Computed values

GGA-PBEsol run on FeRh2Ge in I4/mmm finished: lattice parameter a = 3.951 angstrom, lattice constant c = 6.749 angstrom, calculated density = 10.54 g/cm^3, mean nearest-neighbor separation = 2.598 angstrom, min. internuclear distance = 2.598 angstrom
HSE run on LaY4Al2, (11-20) film, about 8 Å thick (on the ordered crystal's own axes), with Ga for the outermost Al finished: WF = 3.4 eV
DFT-LDA run on CdZnSiGeAs4 in I-4 finished: formation enthalpy = -0.1 eV per atom
r²SCAN run on β-dimagnesium silicide (111) surface, 11.0 Å thick film finished: surface energy σ = 0.7 J/m^2
HSE run on potassium hexafluoroplatinate(V) in R-3m finished: calculated VBM–CBM gap = 0.0 eV
HSE run on Sr2IrZn7 in P-4m2, neutral V_Zn (site 3 of 5), supercell size: 30 atoms, reference: pure elements (remark: doubtful: it includes the strain energy of another functional's geometry) finished: formation energy E_f = 1.0 eV
rVV10 run on W4MoS6Te4 in Cm, nanosheet, 2 layers thick (remark: doubtful) finished: CBM depth below vacuum = 3.7 eV
r²SCAN run on BaGeP2 (110) surface in I-42d, 15.2 Å thick film finished: CBM depth below vacuum = 2.9 eV
PET-MAD-S 1.6 (machine-learned potential) run on Hf5Si3 in P63/mcm, W_Si, 1/12 substitution finished: substitution energy = 3.0 eV
DFT-LDA run on CdSb2 in I4122, neutral Sb_Cd, 24-atom host supercell, Cd-rich regime (remark: doubtful: it includes the strain energy of another functional's geometry) finished: formation energy E_f = 0.9 eV
GGA-PBEsol run on Cd3HgSe2Te2 in Cm, S_Te (next to 2 Cd and 2 Hg), 1/8 substitution finished: substitution energy = -0.3 eV
HSE06+D3(BJ) run on V2WMoS8 in P-6m2, neutral Li interstitial, 36-atom cell finished: mean density of states in a window of roughly ±0.4 eV centred on EF = 0.089 states/eV per atom, spin polarization ratio near the Fermi energy = 35.34 %, cell spin magnetic moment = 5.048 μ_B, maximum atom-resolved spin moment = 1.188 μ_B
rev-vdW-DF2 run on Ta5W4Ru (110) surface in P4/mmm, 6.8 Å thick film finished: WF = 5.1 eV
PET-OMat-S (machine-learned potential) run on HgZn2Se3 in Cc finished: bulk modulus B0 = 50 GPa
MACE-MPA-0 (machine-learned potential) run on Ti2Pd2Sn (10-11) surface in R-3m, 7.4 Å thick film finished: surface energy σ = 1.5 J/m^2
HSE run on ScFe4P2 in P42/mnm, (001) surface, 8.8 Å film (remark: doubtful: it includes the strain energy of another functional's geometry) finished: surface energy σ = 1.5 J/m^2
r²SCAN run on Nb2WTiO8 in Cmmm finished: average volume per atom = 11 Å3/atom
r²SCAN+rVV10 run on Ca2AlGeAs (010) surface in P21/m, 16.9 Å thick film finished: CBM depth below vacuum = 3.2 eV
SevenNet-l3i5 (machine-learned potential) run on IrCo2Cu2Al5 in C2/m, Si_Al (next to 3 Al, 3 Co, 3 Cu and 2 Ir), 1/15 substitution finished: substitution energy = 0.0 eV
MACE-MPA-0 (machine-learned potential) run on Sc2TiRu3Si3 in Amm2 finished: bulk modulus B0 = 159 GPa
r²SCAN run on NiAs-type aluminium arsenide, O_As, 1/18 substitution finished: substitution energy = -3.0 eV
DFT-LDA run on body-centered cubic vanadium metal (001) surface, 5.9 Å thick film finished: calculated VBM–CBM gap = 0.0 eV [observed: bulk V (Im-3m): band gap 0 eV (a metal, no gap)]
GGA-PBEsol run on Ti3NbC2N2 in R3m, (11-20) surface, 7.6 Å film finished: mean density of states in a window of roughly ±0.2 eV centred on EF = 0.415 states/eV per atom
HSE run on LaNiRuGe2 (100) surface in I-4m2, 10.2 Å thick film (remark: doubtful: it includes the strain energy of another functional's geometry) finished: surface energy σ = 1.5 J/m^2
HSE run on CaPdMnGe2 (100) surface in I-4m2, 4.1 Å thick film finished: WF = 3.5 eV
N12 run on Y3Ge5 in P-62c finished: mean density of states in a window of roughly ±0.4 eV centred on EF = 0.327 states/eV per atom
r²SCAN run on Ag2SnSiTe4 in Fmm2, Al substituting for Sn, 1 in 4 finished: lattice parameter a = 8.493 angstrom, cell parameter along the b axis = 9.954 angstrom, lattice constant c = 11.96 angstrom, average distance from the impurity site to the 4 nearest atoms = 2.713 angstrom, relative variation of the volume per atom = -1.278 %
GGA-PBEsol run on Na3HoCl6 in P21/c, (010) surface, 7.2 Å film finished: CBM depth below vacuum = 5.6 eV
r²SCAN0 run on MnGeO3 in Cmcm (remark: not the ground state) finished: calculated largest energy gap near the Fermi level = 3.955 eV, calculated E_gap (HOMO-LUMO) = 3.955 eV, maximum atom-resolved spin moment = 4.619 μ_B [observed: MnGeO3 (orthopyroxene (enstatite type), Pbca): ordered moment 4.04 μB (for Mn, 4.2 K, second Mn sublattice, neutron diffraction)]
DFT-LDA run on Al5As4Sb in Imm2, neutral Sb_Al (next to 4 As), supercell size: 30 atoms, reference: pure elements (remark: doubtful: it includes the strain energy of another functional's geometry) finished: formation energy E_f = 2.3 eV
r²SCAN run on Ti6In6P2N in C2/m finished: formation enthalpy = -0.7 eV per atom
DFT-LDA run on BaPt2Sb2 (110) surface in C2/m, 14.3 Å thick film (remark: doubtful: it includes the strain energy of another functional's geometry) finished: surface energy σ = 0.9 J/m^2